DFT results

formula & case & functional & remark & result \\
\hline
α-cristobalite SiO2(101) surface with a single-silanol density of 4.9 nm⁻² & reaction O-[C3H9Si]* + MoO2Cl2 → O-MoOCl2(O[C3H9Si])* at a full inhibitor layer of (dimethylamino)trimethylsilane (bound by SiMe3(NMe2) + H* → SiC3H9* + C2H7N; 2.5 per nm²), supercell area 1.63 nm², p_gas = 10 Pa & transition-state theory on rev-vdW-DF2//r2SCAN+rVV10 & not checked against measurements; with estimated vibrations & log10[k(400 °C)/s⁻¹] for the adsorbed precursor state reacting -3.2 \\
amorphous Si3N4 with 4.3 NH2 and 4.3 NH per nm² & reaction [C5H7O2]* + RuCp2 → C5H5* + [C5H7O2]Ru(C5H5) (RuCp2 = bis(cyclopentadienyl)ruthenium) at a full inhibitor layer of acetylacetone (enol) (bound by Hacac + NH2* → C5H7O2* + NH3; 3.4 per nm²), less one molecule per cell,, 1.16 nm² cell, gas at 10 Pa & transition-state theory on rev-vdW-DF2//r2SCAN+rVV10 & not checked against measurements; from a constrained structure, not a true saddle; its edge-sharing tetrahedra may be unusually reactive; one patch of a glass that a learned potential made; the slab has a lower form; with estimated vibrations & log10[k(250 °C)/s⁻¹] for the adsorbed precursor state reacting -41.6 \\